First-principles data

[VASP (PBEsol)] 4H-SiC, doped with 10^20.4 cm⁻³ Al, grown at 2100 °C with anion share 0.8: log10 of the holes per cm³ = 20.40, log10 of the solubility per cm³ = 20.59, supersaturation = -0.184 eV
[our DFT code (r²SCAN)] InAs grown at 500 °C with anion share 0.2, incorporating 47% GaAs and 10^17.3 zinc atoms per cm³: log10 of the holes per cm³ = 17.27, log10 of the solubility per cm³ = 19.55, supersaturation = -0.535 eV
[r²SCAN+rVV10] Ca3Y8N9H2 [C2/m, monoclinic]: volume = 15 Å³/atom
[DFT (r2SCAN)] Na3LiMo2O8 [C2/c, monoclinic]: magnetic moment = 0.0 μB/atom
[DFT (r2SCAN)] ordered W0.5Mo0.5B [I4_1md, tetragonal]: volume = 10 Å³/atom
[r²SCAN+rVV10] CaGaI3 [Cmcm, orthorhombic]: calculated band gap = 3.4 eV
[r²SCAN+rVV10] Na2PtC2 [P-3m1, trigonal]: volume = 18 Å³/atom
[DFT (r2SCAN)] ThUAl4 [F-43m, cubic]: magnetic moment = 0.7 μB/atom
[DFT (r2SCAN)] K2CdBr2F2 [I4/mmm, tetragonal]: hole mass in the heaviest direction = 9.38 mₑ, holes' distance to the next band at their edge = 0.00 eV, electrons' least distance to the next band, among the states near their edge = 3.30 eV, holes' least distance to the next band, among the states near their edge = 0.00 eV
[DFT-PBE] Y2OsBI [P-6m2]: calculated band gap = 0.0 eV
[DFT (r2SCAN)] K10Cd2O7 [P-1]: magnetic moment = 0.0 μB/atom
[DFT (r2SCAN)] YCrB4-type ErAlB4, H interstitial defect (H_{i}) (remark: 4f moments left out): binding energy of one added H atom = -1.41 eV, volume that one added H atom takes up = 2.8 Å³, change of the cell's net moment with one H atom added = 0.00 μB